compound & space group & theory & remark & result \\
\hline
C₁₄H₁₁ClN₂OS & P-1, triclinic & r²SCAN+rVV10 & - & per-atom electron population of the occupied C(2p) states 2.7; occupied C 2p band center relative to the valence band maximum -4.99 eV; per-atom electron population of the occupied H(1s) states 0.7; occupied H 1s band center relative to the valence band maximum -6.19 eV; per-atom electron population of the occupied O(2p) states 4.6; occupied O 2p band center relative to the valence band maximum -3.84 eV \\
Ti2Co3Si2 & R3m & r2SCAN & metallic, and in good metals electrons carry most of the heat & bulk/shear modulus ratio 2.00; vl 7.31 km s⁻¹; transverse elastic wave velocity vt 4.01 km s⁻¹; Debye-averaged speed of sound 4.47 km s⁻¹; Debye temperature θD 573 K; minimum lattice thermal conductivity 1.6 W/m·K \\